Cd2Hg2MgTe5 (#119) | r²SCAN | highest vibration at Γ, without the longitudinal shift: 264 cm⁻¹
Au2GaNa (#62) | r²SCAN | highest vibration at Γ, without the longitudinal shift: 216 cm⁻¹ | lowest optical vibration: -16 cm⁻¹